Simulation summary

| compound | symmetry | functional | net magnetic moment [μB per atom] |
|---|---|---|---|
| CePtSnH2 | P63/mmc | r2SCAN meta-GGA | 0.2 |
| La₂GaAl | Amm2, orthorhombic | r2SCAN meta-GGA | 0.1 |
| PbMnInBr5 | C2/c | r2SCAN+U+rVV10 | 0.0 |
| Li₂Mn₂Cl₇ | C2/m, monoclinic | r2SCAN+U+rVV10 | 0.0 |
| Ti₂TaMo₂ | R-3m, rhombohedral | r2SCAN meta-GGA | 0.1 |
| BaCeO₂Cl | P4mm, tetragonal | r2SCAN+U | 0.2 |
| Tl4PaSe4 | C2/m | r2SCAN+rVV10 | 0.0 |
| CoZnSn | Pnma, orthorhombic | r2SCAN meta-GGA | 0.0 |
| NaCr2Se4 | P2/m | r2SCAN meta-GGA | 0.8 |
| Sc5Zn2Bi | I4/mcm | r2SCAN meta-GGA | 0.0 |
| K2CuBr4 | P4/mmm | r2SCAN+rVV10 | 0.0 |
| PaHIBr | R3m, rhombohedral | r2SCAN+rVV10 | 0.5 |
| Rb₃CeNp₃S₈ | R-3m, rhombohedral | r2SCAN+rVV10 | 0.8 |
| Tl₂Cr₂AsS₆ | C2/m, monoclinic | r2SCAN meta-GGA | 0.0 |
| CuFeAlO₄ | C222₁, orthorhombic | r2SCAN+U | 0.0 |
| LaCo₆Ge₆ | P6/mmm, hexagonal | r2SCAN meta-GGA | 0.0 |